{"formula": "orthorhombic Ba2PdPtIn4 intermetallic", "sg": "Amm2", "xc": "r2SCAN", "electric field gradient (EFG) Vzz at platinum nuclei [×10²¹ V/m²]": 20.4, "Pt-site field-gradient asymmetry parameter": 0.31}
{"formula": "orthorhombic Fe6Pd5Au intermetallic", "sg": "Immm", "xc": "r2SCAN", "electric field gradient (EFG) Vzz at gold nuclei [×10²¹ V/m²]": 4.91, "Au-site field-gradient asymmetry parameter": 0.16, "unsigned quadrupole coupling constant (QCC) of Au [MHz]": 64.9, "position of the highest-frequency peak in the gold NQR spectrum [MHz]": 32.6}
{"formula": "LaPt2CuZn", "sg": "I-4m2", "xc": "r2SCAN", "electric field gradient (EFG) Vzz at platinum nuclei [×10²¹ V/m²]": -23.6, "Pt-site field-gradient asymmetry parameter": 0.14}
{"formula": "rhombohedral Na3Li3HgBr8 (sodium lithium mercury bromide)", "sg": "R-3m", "xc": "r²SCAN+rVV10", "electric field gradient (EFG) Vzz at mercury nuclei [×10²¹ V/m²]": 2.17, "Hg-site field-gradient asymmetry parameter": 0.00, "unsigned quadrupole coupling constant (QCC) of Hg [MHz]": 20.3, "position of the highest-frequency peak in the mercury NQR spectrum [MHz]": 10.2}
{"formula": "rhombohedral Pt3RhTe8 (platinum rhodium telluride)", "sg": "R-3m", "xc": "r²SCAN+rVV10", "electric field gradient (EFG) Vzz at platinum nuclei [×10²¹ V/m²]": 8.79, "Pt-site field-gradient asymmetry parameter": 0.06}
{"formula": "LaPtGa6", "sg": "P4/mmm", "xc": "r2SCAN", "electric field gradient (EFG) Vzz at platinum nuclei [×10²¹ V/m²]": 8.14, "Pt-site field-gradient asymmetry parameter": 0.00}
{"formula": "Pd4Pt4Cu", "sg": "I4/mmm", "xc": "r2SCAN", "electric field gradient (EFG) Vzz at platinum nuclei [×10²¹ V/m²]": 4.79, "Pt-site field-gradient asymmetry parameter": 0.06}
{"formula": "SmOs2Si2", "sg": "I4/mmm", "xc": "r2SCAN", "electric field gradient (EFG) Vzz at osmium nuclei [×10²¹ V/m²]": 18.2, "Os-site field-gradient asymmetry parameter": 0.00, "unsigned quadrupole coupling constant (QCC) of Os [MHz]": 379, "position of the highest-frequency peak in the osmium NQR spectrum [MHz]": 189}
{"formula": "monoclinic SrMg3Pt intermetallic", "sg": "P21/m", "xc": "r2SCAN", "electric field gradient (EFG) Vzz at platinum nuclei [×10²¹ V/m²]": 16.3, "Pt-site field-gradient asymmetry parameter": 0.57}
{"formula": "rhombohedral LaMgPt2 intermetallic", "sg": "R-3m", "xc": "r2SCAN", "electric field gradient (EFG) Vzz at platinum nuclei [×10²¹ V/m²]": 12.9, "Pt-site field-gradient asymmetry parameter": 0.00}
{"formula": "orthorhombic CsGdAuTe3 (cesium gadolinium gold telluride)", "sg": "Cmcm", "xc": "r²SCAN+rVV10", "electric field gradient (EFG) Vzz at gold nuclei [×10²¹ V/m²]": -9.02, "Au-site field-gradient asymmetry parameter": 0.67, "unsigned quadrupole coupling constant (QCC) of Au [MHz]": 119, "position of the highest-frequency peak in the gold NQR spectrum [MHz]": 63.9}
{"formula": "orthorhombic YPtAu intermetallic", "sg": "Cmcm", "xc": "r2SCAN", "electric field gradient (EFG) Vzz at platinum nuclei [×10²¹ V/m²]": 27.0, "Pt-site field-gradient asymmetry parameter": 0.99, "electric field gradient (EFG) Vzz at gold nuclei [×10²¹ V/m²]": -17.7, "Au-site field-gradient asymmetry parameter": 0.05}
{"formula": "orthorhombic Hf2RhIr intermetallic", "sg": "Pmmn", "xc": "r2SCAN", "electric field gradient (EFG) Vzz at iridium nuclei [×10²¹ V/m²]": 3.66, "Ir-site field-gradient asymmetry parameter": 0.20, "unsigned quadrupole coupling constant (QCC) of Ir [MHz]": 72.3, "position of the highest-frequency peak in the iridium NQR spectrum [MHz]": 36.4}
{"formula": "tetragonal Ti4IrZn intermetallic", "sg": "P4/mmm", "xc": "r2SCAN", "electric field gradient (EFG) Vzz at iridium nuclei [×10²¹ V/m²]": -11.5, "Ir-site field-gradient asymmetry parameter": 0.00, "unsigned quadrupole coupling constant (QCC) of Ir [MHz]": 226, "position of the highest-frequency peak in the iridium NQR spectrum [MHz]": 113}
{"formula": "monoclinic SrIrZn3 intermetallic", "sg": "C2/m", "xc": "r2SCAN", "electric field gradient (EFG) Vzz at iridium nuclei [×10²¹ V/m²]": -6.27, "Ir-site field-gradient asymmetry parameter": 0.55}
{"formula": "tetragonal Fr2AuO2 (francium gold oxide)", "sg": "I4/mmm", "xc": "r²SCAN+rVV10", "electric field gradient (EFG) Vzz at gold nuclei [×10²¹ V/m²]": -61.9, "Au-site field-gradient asymmetry parameter": 0.51, "unsigned quadrupole coupling constant (QCC) of Au [MHz]": 819, "position of the highest-frequency peak in the gold NQR spectrum [MHz]": 427}
{"formula": "Co3PtAl4", "sg": "P4/mmm", "xc": "r2SCAN", "electric field gradient (EFG) Vzz at platinum nuclei [×10²¹ V/m²]": -0.18, "Pt-site field-gradient asymmetry parameter": 0.00, "Al-site field-gradient asymmetry parameter": 0.11}
{"formula": "triclinic KAu2PuBr8 (potassium gold plutonium bromide)", "sg": "P-1", "xc": "r²SCAN+rVV10", "electric field gradient (EFG) Vzz at gold nuclei [×10²¹ V/m²]": -24.2, "Au-site field-gradient asymmetry parameter": 0.27}
{"formula": "orthorhombic V2MnIr3 intermetallic", "sg": "Cmmm", "xc": "r2SCAN", "electric field gradient (EFG) Vzz at manganese nuclei [×10²¹ V/m²]": 0.29, "Mn-site field-gradient asymmetry parameter": 0.27}
{"formula": "CaIr2Al5", "sg": "Immm", "xc": "r2SCAN", "electric field gradient (EFG) Vzz at iridium nuclei [×10²¹ V/m²]": 16.8, "Ir-site field-gradient asymmetry parameter": 0.29}
{"formula": "tetragonal SrY intermetallic", "sg": "P4/nmm", "xc": "r2SCAN", "electric field gradient (EFG) Vzz at strontium nuclei [×10²¹ V/m²]": -3.05, "unsigned quadrupole coupling constant (QCC) of Sr [MHz]": 22.5, "position of the highest-frequency peak in the strontium NQR spectrum [MHz]": 3.75, "electric field gradient (EFG) Vzz at yttrium nuclei [×10²¹ V/m²]": 5.11}
{"formula": "orthorhombic Ba4AuZn3 intermetallic", "sg": "Pmm2", "xc": "r2SCAN", "electric field gradient (EFG) Vzz at gold nuclei [×10²¹ V/m²]": -13.7, "Au-site field-gradient asymmetry parameter": 0.17, "unsigned quadrupole coupling constant (QCC) of Au [MHz]": 182, "position of the highest-frequency peak in the gold NQR spectrum [MHz]": 91.3}
{"formula": "orthorhombic Mg3Pt2Cu intermetallic", "sg": "Cmmm", "xc": "r2SCAN", "electric field gradient (EFG) Vzz at platinum nuclei [×10²¹ V/m²]": 4.61, "Pt-site field-gradient asymmetry parameter": 0.32}
{"formula": "monoclinic Sr2AgAu intermetallic", "sg": "P21/m", "xc": "r2SCAN", "electric field gradient (EFG) Vzz at gold nuclei [×10²¹ V/m²]": 12.7, "Au-site field-gradient asymmetry parameter": 0.49, "unsigned quadrupole coupling constant (QCC) of Au [MHz]": 168, "position of the highest-frequency peak in the gold NQR spectrum [MHz]": 87.4}
{"formula": "tetragonal Sr9In4N (strontium indium nitride)", "sg": "I4/m", "xc": "r2SCAN", "electric field gradient (EFG) Vzz at indium nuclei [×10²¹ V/m²]": 9.05, "In-site field-gradient asymmetry parameter": 0.10, "unsigned quadrupole coupling constant (QCC) of In [MHz]": 169, "position of the highest-frequency peak in the indium NQR spectrum [MHz]": 28.1, "electric field gradient (EFG) Vzz at nitrogen nuclei [×10²¹ V/m²]": 2.49, "N-site field-gradient asymmetry parameter": 0.00}
{"formula": "LaAuBi", "sg": "R-3m", "xc": "r²SCAN+rVV10", "electric field gradient (EFG) Vzz at lanthanum nuclei [×10²¹ V/m²]": -0.07, "unsigned quadrupole coupling constant (QCC) of La [MHz]": 0.347, "position of the highest-frequency peak in the lanthanum NQR spectrum [MHz]": 0.074, "electric field gradient (EFG) Vzz at gold nuclei [×10²¹ V/m²]": -2.15, "Au-site field-gradient asymmetry parameter": 0.00}
{"formula": "rhombohedral K3Ag3HgCl8 (potassium silver mercury chloride)", "sg": "R-3m", "xc": "r²SCAN+rVV10", "electric field gradient (EFG) Vzz at mercury nuclei [×10²¹ V/m²]": 4.48, "Hg-site field-gradient asymmetry parameter": 0.00, "unsigned quadrupole coupling constant (QCC) of Hg [MHz]": 41.9, "position of the highest-frequency peak in the mercury NQR spectrum [MHz]": 21.0}
{"formula": "trigonal SrPdPt2Si2 (strontium palladium platinum silicide)", "sg": "P-3m1", "xc": "r2SCAN", "electric field gradient (EFG) Vzz at platinum nuclei [×10²¹ V/m²]": 5.57, "Pt-site field-gradient asymmetry parameter": 0.00}
{"formula": "Mn6RuPt", "sg": "P4/mmm", "xc": "r2SCAN", "electric field gradient (EFG) Vzz at ruthenium nuclei [×10²¹ V/m²]": 0.44, "Ru-site field-gradient asymmetry parameter": 0.45, "unsigned quadrupole coupling constant (QCC) of Ru [MHz]": 4.91, "position of the highest-frequency peak in the ruthenium NQR spectrum [MHz]": 1.42, "electric field gradient (EFG) Vzz at platinum nuclei [×10²¹ V/m²]": -7.16, "Pt-site field-gradient asymmetry parameter": 0.40}
{"formula": "Ti2FeIrSb2", "sg": "R3m", "xc": "r2SCAN", "electric field gradient (EFG) Vzz at iridium nuclei [×10²¹ V/m²]": -2.19, "Ir-site field-gradient asymmetry parameter": 0.00, "unsigned quadrupole coupling constant (QCC) of Ir [MHz]": 43.1, "position of the highest-frequency peak in the iridium NQR spectrum [MHz]": 21.6}
{"formula": "tetragonal Ni3Ir intermetallic", "sg": "I4/mmm", "xc": "r2SCAN", "electric field gradient (EFG) Vzz at iridium nuclei [×10²¹ V/m²]": -2.99, "Ir-site field-gradient asymmetry parameter": 0.00, "unsigned quadrupole coupling constant (QCC) of Ir [MHz]": 59.0, "position of the highest-frequency peak in the iridium NQR spectrum [MHz]": 29.5}
{"formula": "hexagonal La7Ir3 intermetallic", "sg": "P63mc", "xc": "r2SCAN", "electric field gradient (EFG) Vzz at iridium nuclei [×10²¹ V/m²]": -23.9, "Ir-site field-gradient asymmetry parameter": 0.89, "unsigned quadrupole coupling constant (QCC) of Ir [MHz]": 471, "position of the highest-frequency peak in the iridium NQR spectrum [MHz]": 265}